According to PET-OMAD-S (machine-learned potential), TaNbC in No. 156 (remark: without LO-TO splitting) has a highest phonon wavenumber at q = 0 (without LO–TO splitting) of 647 1/cm.
At the DFT-PBEsol level, TaNbP2 in Cm (remark: without LO-TO splitting) shows a highest phonon wavenumber at q = 0 (without LO–TO splitting) of 431 1/cm.
According to SevenNet-l3i5 (machine-learned potential), ZrSiC2 in No. 186 (remark: without LO-TO splitting) has a highest phonon wavenumber at q = 0 (without LO–TO splitting) of 715 1/cm.
According to PET-OMat-S (machine-learned potential), Hf2ZrMoC4 in No. 12 (remark: without LO-TO splitting) has a highest phonon wavenumber at q = 0 (without LO–TO splitting) of 690 1/cm.
According to DFT-PBEsol, Mg2Zn2STe3 in No. 8 (remark: without LO-TO splitting) has a highest phonon wavenumber at q = 0 (without LO–TO splitting) of 342 1/cm.
At the Stillinger-Weber (force field) level, Cd2HgSeTe2 in P3m1 (remark: without LO-TO splitting) shows a highest phonon wavenumber at q = 0 (without LO–TO splitting) of 221 1/cm.
At the SevenNet-l3i5 (machine-learned potential) level, WReCo2P2 in Pmn21 (remark: without LO-TO splitting) shows a highest phonon wavenumber at q = 0 (without LO–TO splitting) of 419 1/cm.
According to SevenNet-0 (machine-learned potential), FeCo4 in C2/m (remark: without LO-TO splitting) has a highest phonon wavenumber at q = 0 (without LO–TO splitting) of 244 1/cm.
According to DFT-PBE, Na2ZnGeO4 in No. 12 (remark: without LO-TO splitting) has a highest phonon wavenumber at q = 0 (without LO–TO splitting) of 567 1/cm.
At the DFT (LDA) level, Zn5Se4Te in R3m (remark: without LO-TO splitting) shows a highest phonon wavenumber at q = 0 (without LO–TO splitting) of 246 1/cm.
At the DFT-PBE level, Ti2NbCN2 in No. 71 (remark: without LO-TO splitting) shows a highest phonon wavenumber at q = 0 (without LO–TO splitting) of 645 1/cm.
At the PET-OMat-S (machine-learned potential) level, W2MoSi6 in No. 69 (remark: without LO-TO splitting) shows a highest phonon wavenumber at q = 0 (without LO–TO splitting) of 429 1/cm.
According to MACE-MPA-0 (machine-learned potential), In3GaAlAs5 in No. 160 (remark: without LO-TO splitting) has a highest phonon wavenumber at q = 0 (without LO–TO splitting) of 333 1/cm.
According to MACE-MPA-0 (machine-learned potential), Ni2GeSi in P21/m (remark: without LO-TO splitting) has a highest phonon wavenumber at q = 0 (without LO–TO splitting) of 355 1/cm.
At the DFT-PBE level, NiCuAl in No. 107 (remark: without LO-TO splitting) shows a highest phonon wavenumber at q = 0 (without LO–TO splitting) of 296 1/cm.
According to SevenNet-0 (machine-learned potential), Mg2Zn3S3Se2 in R3m (remark: without LO-TO splitting) has a highest phonon wavenumber at q = 0 (without LO–TO splitting) of 311 1/cm.
At the DFT-PBEsol level, GeSi3C3Sn in No. 8 (remark: without LO-TO splitting) shows a highest phonon wavenumber at q = 0 (without LO–TO splitting) of 723 1/cm.
According to MACE-MPA-0 (machine-learned potential), FeCoNi in No. 12 (remark: without LO-TO splitting) has a highest phonon wavenumber at q = 0 (without LO–TO splitting) of 256 1/cm.
According to DFT-PBEsol, ZrWC2 in No. 187 (remark: without LO-TO splitting) has a highest phonon wavenumber at q = 0 (without LO–TO splitting) of 700 1/cm.
At the PET-OMat-S+D3(BJ) (machine-learned potential) level, SnPtS2Se2 in No. 6 (remark: without LO-TO splitting) shows a highest phonon wavenumber at q = 0 (without LO–TO splitting) of 310 1/cm.
According to DFT-PBEsol, GeSi2C2Sn in No. 44 (remark: without LO-TO splitting) has a highest phonon wavenumber at q = 0 (without LO–TO splitting) of 845 1/cm.
According to MACE-MPA-0 (machine-learned potential), ordered Hf0.5Zr0.5N in No. 123 (remark: without LO-TO splitting) has a highest phonon wavenumber at q = 0 (without LO–TO splitting) of 455 1/cm.
According to MACE-MPA-0 (machine-learned potential), Hf3C2N in No. 139 (remark: without LO-TO splitting) has a highest phonon wavenumber at q = 0 (without LO–TO splitting) of 606 1/cm.
According to SevenNet-l3i5 (machine-learned potential), Ga2AlAsSb2 in No. 156 (remark: without LO-TO splitting) has a highest phonon wavenumber at q = 0 (without LO–TO splitting) of 316 1/cm.